Simulation summary

At the r²SCAN, harmonic level, KMgSb [P4/nmm] (element: K) shows a frequency of the lowest optical phonon at the zone's centre by r2SCAN (negative if imaginary) of 80 cm⁻¹, a highest phonon at Γ without the LO shift by r2SCAN of 269 cm⁻¹, a lowest phonon among the waves that double the cell (negative if imaginary) by r2SCAN of 27 cm⁻¹, a most imaginary phonon (negative, or 0 if there is none) by r2SCAN of 0 cm⁻¹, a top of the phonon spectrum by r2SCAN of 276 cm⁻¹ and a mean phonon frequency by r2SCAN of 136 cm⁻¹.

At the r²SCAN, harmonic level, SrS3 [P-421m] (element: Sr) shows a frequency of the lowest optical phonon at the zone's centre by r2SCAN (negative if imaginary) of 79 cm⁻¹, a highest phonon at Γ without the LO shift by r2SCAN of 465 cm⁻¹, a lowest phonon among the waves that double the cell (negative if imaginary) by r2SCAN of 45 cm⁻¹, a most imaginary phonon (negative, or 0 if there is none) by r2SCAN of 0 cm⁻¹, a top of the phonon spectrum by r2SCAN of 471 cm⁻¹ and a mean phonon frequency by r2SCAN of 196 cm⁻¹.